DFT results

Calculations on MnRh2Zr3 in P4/mmm with r2SCAN yield an energy of formation of -0.57 eV per atom.
With r2SCAN+U+rVV10, we obtain for Mn3In2F8 in C2/m an energy of formation of -2.53 eV per atom.
With r2SCAN, we obtain for MnPt4Zn5 in Pmma an energy of formation of -0.50 eV per atom.
With r2SCAN+rVV10, we obtain for Ba14CaN6Na7 in R-3c an energy of formation of -0.46 eV per atom.
With r2SCAN, we obtain for CaLa2Ni4Ga2 in C2/m an energy of formation of -0.45 eV per atom.
Calculations on Fe7Al in Fm-3m with r2SCAN yield an energy of formation of -0.02 eV per atom.
Calculations on Ca2I6Sn in P-31m with r2SCAN+rVV10 yield an energy of formation of -1.41 eV per atom.
With r2SCAN+rVV10, we obtain for AuGdSe3Sr in Cmcm an energy of formation of -1.68 eV per atom.
With r2SCAN, we obtain for ruarsite (AsRuS) an energy of formation of -0.60 eV per atom.
With r2SCAN+rVV10, we obtain for Sn4GeTe5 in I4 an energy of formation of -0.23 eV per atom.
With r2SCAN, we obtain for ZnRhF6 in R-3 an energy of formation of -2.05 eV per atom.
With r2SCAN+rVV10, we obtain for AgBr5MgNa2 in Cmc21 an energy of formation of -1.42 eV per atom.
With r2SCAN, we obtain for Y2IrAuGa4 in Amm2 an energy of formation of -0.80 eV per atom.
Calculations on NiRhSnZn in F-43m with r2SCAN yield an energy of formation of -0.29 eV per atom.
With r2SCAN, we obtain for Au4Mg2Pd3 in C2/m an energy of formation of -0.44 eV per atom.
Calculations on Cl6CsHPd in P-1 with r2SCAN+rVV10 yield an energy of formation of -1.02 eV per atom.
Calculations on RbKSeO3 in P-3m1 with r2SCAN yield an energy of formation of -1.61 eV per atom.
With r2SCAN, we obtain for Ba17Sr12 in R3m an energy of formation of 0.01 eV per atom.
With r2SCAN, we obtain for Ca4Ga3Ir in Pmm2 an energy of formation of -0.53 eV per atom.
With r2SCAN, we obtain for AgPd9Ti2 in P4/mmm an energy of formation of -0.48 eV per atom.
With r2SCAN+rVV10, we obtain for C7H7Br in P21 an energy of formation of -0.04 eV per atom.
With r2SCAN, we obtain for FeZr2 in C2/m an energy of formation of 0.02 eV per atom.
With r2SCAN, we obtain for Au5In2 in C2/c an energy of formation of -0.15 eV per atom.
Calculations on NaAg2MnCl6 in P1 with r2SCAN+U yield an energy of formation of -1.18 eV per atom.